First-principles data

Calculations on CHF3 on θ = 0.5 ML O (threefold hollows, 2×1) on Mo(110) (molecular adsorbate, areal density 0.89 nm⁻²) with rev-vdW-DF2 (remark: not checked against measurements) yield an energy of adsorption, negative when adsorption is favorable of -0.26 eV. Calculations on the gas-phase dissociative ionization e⁻ + Rh(Me-amd)(CO)2 → Rh(Me-amd)(CO)⁺ + CO + 2 e⁻ (Me-amd: N,N'-dimethylacetamidinato) with B2GP-PLYP-D3(BJ)//ωB97X-D3(BJ) (remark: not checked against measurements) yield a thermodynamic threshold (T = 0 K) of 9.34 eV. With DFT-PBEsol, we obtain for polar o-HfO2 with 6.25% of the cations replaced by Al and 1.56% of the O sites left vacant as compensation (film constrained in plane to the (001) net of the polar phase, biaxially strained by +2%, own lowest-energy orientation, alloy modeled by one Hf30Al2O63 SQS) (remark: not checked against measurements) a shortest axis of the pseudocubic unit cell of 4.943 angstrom, a pseudocubic lattice parameter b_pc, with a_pc ≤ b_pc ≤ c_pc of 5.098 angstrom and a longest pseudocubic lattice constant of 5.323 angstrom. Calculations on outward N diffusion at NiSi(111) (Ni/Si termination) (axes b < a < c, 1.3 N atoms/nm², from its most stable site 2.15 to 4.3 Å deep to that up to 2.15 Å deep) with rev-vdW-DF2 + harmonic transition-state theory (remark: not checked against measurements; a whole plane shifted sideways, so it may depend on the slab's size) yield a log₁₀(k/s⁻¹) at 200 °C of 3.5, a log₁₀(k/s⁻¹) at 300 °C of 5.2 and a log₁₀(k/s⁻¹) at 400 °C of 6.3. With HSE06 on r²SCAN+rVV10 geometries, we obtain for a free-standing (100) film of 6 cation layers cut from monoclinic (P21/c) ZrO2 (with 2 HF taken up on each face per 28 Å² cell) (remark: not checked against measurements; sensitive to the arrangement of H) an abs. face-to-face vacuum-level offset of 0.00 eV and a ΔIP vs. bare film (bulk VBM reference, mean of both surfaces) of 0.23 eV. With DFT-HSE06, we obtain for a substitutional B impurity at the Ga site (B_Ga) in rhombohedral ZnInGaO4 (space group R3m, No. 160) a lowest stable charge state q of 0.00 e. Calculations on a Zn atom (bonded to 3 O at 1.84 to 2.03 Å) in amorphous In-Ga-Zn oxide (In:Ga:Zn = 1:1:2) (defect-free, quenched sample 1) with HSE06 on r²SCAN geometries (remark: such values missed their lab check; a learned potential made the glass; the sign means little, as η is near 1) yield a ⁶⁷Zn quadrupole coupling C_Q (eQV_zz/h) of -49.7 MHz. Calculations on a CuInP2S6-type monolayer of CuInP2S6 (in a form with no polar shift, on the polar form's lattice) with HSE06 on r²SCAN+rVV10 geometries (remark: not checked against measurements) yield a total energy minus that of the polar form of 235.96 meV per 10-atom cell. With DFT-HSE06, we obtain for a substitutional Au impurity at the Al site (Au_Al) in wurtzite AlN (space group P6_3mc, No. 186) (in the q = -2 charge state) (remark: from a small supercell, whose images affect the defect strongly) a smallest eigenvalue of the on-site force-constant matrix of Au of 4.2 eV/Å², an on-site force constant of Au along the intermediate principal axis of 4.2 eV/Å² and an on-site IFC of Au (stiffest axis) of 8.2 eV/Å². Calculations on the reaction [MoO2(H3SiO4)(OH)(H2O)2] ⇌ [MoO3(H3SiO4)]⁻ + 2 H2O + H⁺ in aqueous solution (ligand, in any protonation state: silicate) with PBE0-D3(BJ)/SMD//B3LYP-D4 with 12 explicit outer waters (remark: the same calculation in ωB97M-V/SMD missed its lab check; the method's mean absolute error on like measurements is 2.2 log units) yield an acid dissociation constant (pKa) at 25 °C of -3.2. With harmonic transition-state theory on rev-vdW-DF2, we obtain for breakdown of Ir(C2H5)(CO)3 already adsorbed on iridium (111) into Ir(CO)3* and C2H5* (remark: this method missed its lab check on barriers; a ligand is bound by another atom than usual; the barrier may be far too high, as the path may not begin at the reactant's lowest pose) a log10 k_fwd (s⁻¹) at 200 °C of -0.6, a log10 k_fwd (s⁻¹) at 300 °C of 1.9 and a log10 k_fwd (s⁻¹) at 400 °C of 3.7. With r²SCAN+rVV10, we obtain for MeOH adsorbed on chlorinated monoclinic HfO2(-111), with 2.3 terminal Cl and 6.9 bridging Cl per nm² (coverage 0.76 per nm², intact) a net QTAIM charge of the adsorbate of 0.03 e and a ΔE_vac on adsorption of -0.53 eV. With RPBE, we obtain for Ga2O3 (space group C2/m) (β-gallia-type structure, axes b < c < a, β = 104°, in tension along [101], other stresses relaxed) a true tensile stress at 8.8% strain of 7.11 GPa, a true tensile stress at 9.1% strain of 7.03 GPa, a true tensile stress at 9.4% strain of 6.79 GPa and a true tensile stress at 10% strain of 6.03 GPa. With r²SCAN+rVV10, we obtain for a surface Zn atom (bonded to 3 O; 1.5 Å below the adsorbate-free surface's top heavy atom) beside reacted AlMe2Cl (split into C2H6Al (on O) and Cl (on Zn)) on hydroxylated (0001) surface of wurtzite ZnO with 5.6 bridging OH groups per nm² (adsorbed at a surface density of 0.92 × 10¹⁴ per cm²) (remark: the slab has an unscreened polarization field; other products may be lower) a d_min(Zn–O) of 1.92 angstrom and a largest bonded Zn–O distance of 1.95 angstrom. Calculations on the reaction Co(tmeda)Cl2* → Co(CH3N(CH3)CH2CHN(CH3)CH3)Cl2* + H* on Si-terminated CoSi2(111) (tmeda: tetramethylethylenediamine) with optB88-vdW//rev-vdW-DF2 (remark: the same calculation in rev-vdW-DF2 missed its lab check; the path may rise further; the barrier may be too low, as DFT didn't follow the whole path; only an estimate, as no saddle converged) yield an energy barrier for the surface reaction from the adsorbed initial state of 1.53 eV and an apparent activation energy relative to the gas-phase reactant of -0.47 eV. Calculations on CdF⁺ → F⁺ + Cd (gas phase) with ωB97M-V//ωB97X-D3(BJ) (remark: not checked against measurements) yield a dissociation energy D_0 of 11.12 eV.